Simulation summary

PBE+D3 predicts that S_{As} in CuPt-ordered GaAs₀.₅Sb₀.₅ (1 in 7) (remark: doubtful: it includes the strain energy of another functional's geometry) has a substitution energy of 0.06 eV.

DFT (PBEsol) gives Vac_{Sb}[0] in gallium antimonide (32-atom cell) a mean outward shift of the defect site's first shell of neighbours of -0.589 Å and a largest shift of a host atom of 0.746 Å.

DFT (PBEsol) predicts that Hf₄Ti₄C₅ in C2/m, monoclinic has a volume of 13.5 Å³ per atom.

PET-OMat-S+D3(BJ) (machine-learned potential) gives TiBrCl in P4/nmm, tetragonal an elastic constant C44 of 21.41 GPa, a Poisson's ratio (Hill average) of 0.227, a longitudinal speed of sound in a polycrystal of 4.992 km/s, a transverse speed of sound in a polycrystal of 2.967 km/s and an elastic Debye temperature of 350.5 K.